HSE run on cubic perovskite BaMoO₃, -3% strain along [111], no Poisson relaxation finished: DOS within ~0.2 eV of E_F = 0.305 states/eV per atom, E_strain = 12.02 meV per atom, tension-positive uniaxial stress = -10.28 GPa
HSE12 run on tetragonal V₂Ru₃Zn (space group P4/mmm), -1.6% uniaxial strain parallel to [001] (remark: doubtful: the k-mesh, or the interpolation on it, may be too coarse) finished: DOS within ~0.2 eV of E_F = 0.277 states/eV per atom
r²SCAN run on rhombohedral Ta₂V₃Fe (space group R-3m) finished: DOS within ~0.2 eV of E_F = 0.816 states/eV per atom
r²SCAN run on tetragonal SrPdAuSi₂ (space group I-4m2), -2.4% uniaxial strain parallel to [110] finished: DOS within ~0.2 eV of E_F = 0.421 states/eV per atom, E_strain = 3.183 meV per atom, tension-positive uniaxial stress = -2.363 GPa
HSE run on tetragonal Au₃InSb₂ (space group I4/mmm) finished: DOS within ~0.2 eV of E_F = 0.313 states/eV per atom
HSE run on trigonal Pt₂Zn₂Sn (space group P-3m1) finished: DOS within ~0.2 eV of E_F = 0.327 states/eV per atom
HSE run on hexagonal Ti₄SnN₂O (space group P-6m2) finished: DOS within ~0.2 eV of E_F = 0.418 states/eV per atom
r2SCAN+SOC run on trigonal TiNb₂Ru₂N₅ (space group P3m1) finished: DOS within ~0.2 eV of E_F = 0.592 states/eV per atom
LDA run on orthorhombic Pd₅Al₃ (space group Cmmm) finished: DOS within ~0.2 eV of E_F = 0.336 states/eV per atom
HSE run on tetragonal Ta₅Rh (space group P4/mmm), +2% equibiaxial strain in (001), other strain components zero finished: DOS within ~0.2 eV of E_F = 0.675 states/eV per atom, E_strain = 21.49 meV per atom, mean in-plane normal stress in the tension-positive convention = 9.467 GPa
r²SCAN run on rhombohedral Sr₅In (space group R32) (remark: doubtful: the average over energy may be far from the value at the Fermi level itself, and can even change the other way) finished: DOS within ~0.2 eV of E_F = 1.132 states/eV per atom
TM run on InRuAs (space group P-62m) finished: DOS within ~0.2 eV of E_F = 0.663 states/eV per atom
WC run on orthorhombic WNi₂ (space group Immm), in the unit cell of WPt₂ finished: DOS within ~0.2 eV of E_F = 0.817 states/eV per atom, Fermi velocity averaged over the Fermi surface = 3.367 10⁵ m/s
r²SCAN run on V2InN (space group P63/mmc) finished: DOS within ~0.2 eV of E_F = 0.745 states/eV per atom
LDA run on monoclinic Ca₃CoC₄ (space group C2/m) finished: DOS within ~0.2 eV of E_F = 0.306 states/eV per atom
r²SCAN run on trigonal ordered Sn₀.₅Ge₀.₂₅Si₀.₂₅ (space group P3m1), (11-20) in-plane biaxial strain of +1.5% finished: DOS within ~0.2 eV of E_F = 0.211 states/eV per atom, Fermi velocity averaged over the Fermi surface = 4.580 10⁵ m/s, E_strain = 4.072 meV per atom, mean in-plane normal stress in the tension-positive convention = 1.653 GPa
PBEsol+SOC run on Hf3Zn2Sn (space group P4/mmm) finished: DOS within ~0.2 eV of E_F = 0.727 states/eV per atom
optB86b-vdW run on orthorhombic Hf₂Mo (space group Cmcm), +1% uniaxial strain parallel to [010] finished: DOS within ~0.2 eV of E_F = 1.151 states/eV per atom
r²SCAN run on orthorhombic SrCaPt₂Mg (space group Imm2) finished: DOS within ~0.2 eV of E_F = 0.402 states/eV per atom
optB86b-vdW run on orthorhombic Ta₂VN₃ (space group Amm2) finished: DOS within ~0.2 eV of E_F = 0.102 states/eV per atom
SOGGA run on orthorhombic MoNiGa (space group Imma) finished: DOS within ~0.2 eV of E_F = 0.558 states/eV per atom
GGA-PBEsol run on Al2BiSbTe4 (space group P2/m) finished: DOS within ~0.2 eV of E_F = 0.457 states/eV per atom
HSE run on tetragonal Mg₂ScPd₃ (space group P4/mmm), +1.5% uniaxial strain parallel to [110] finished: DOS within ~0.2 eV of E_F = 0.267 states/eV per atom, E_strain = 1.980 meV per atom, tension-positive uniaxial stress = 2.479 GPa
SG4 run on monoclinic Zr₂P₂O (space group C2/m), (100) in-plane biaxial strain of -1% finished: DOS within ~0.2 eV of E_F = 0.181 states/eV per atom, E_strain = 2.833 meV per atom, mean in-plane normal stress in the tension-positive convention = -2.400 GPa
optB86b-vdW run on CoFeSb (space group P4/nmm) finished: DOS within ~0.2 eV of E_F = 1.139 states/eV per atom, spin polarisation in the vicinity of the Fermi level = -56.49 %, largest local magnetic moment (spin contribution) = 2.478 μB
MS2 run on tetragonal BaRhAl₄Si₂ (space group P4/mmm) finished: DOS within ~0.2 eV of E_F = 0.231 states/eV per atom
r2SCAN+rVV10 run on cubic Fe₂NiGa (space group F-43m) finished: DOS within ~0.2 eV of E_F = 0.457 states/eV per atom, Fermi velocity averaged over the Fermi surface = 4.631 10⁵ m/s, spin polarisation in the vicinity of the Fermi level = -19.03 %, largest local magnetic moment (spin contribution) = 2.862 μB
PBEsol+SOC run on hexagonal ScCo₃B₂ (space group P6/mmm) finished: DOS within ~0.2 eV of E_F = 0.531 states/eV per atom
r²SCAN run on cubic Nb₃Cu (space group Pm-3n) finished: DOS within ~0.2 eV of E_F = 1.330 states/eV per atom
LDA run on monoclinic Nb₂Zr₄B₃C (space group C2) finished: DOS within ~0.2 eV of E_F = 0.710 states/eV per atom
MN15-L run on cubic ZnPd₂Cu (space group Fm-3m) finished: DOS within ~0.2 eV of E_F = 0.160 states/eV per atom, Fermi velocity averaged over the Fermi surface = 10.32 10⁵ m/s
GGA-PBEsol run on tetragonal Ag₂Zn (space group I4/mmm), (100) in-plane biaxial strain of -1.2% finished: DOS within ~0.2 eV of E_F = 0.279 states/eV per atom, Fermi velocity averaged over the Fermi surface = 11.49 10⁵ m/s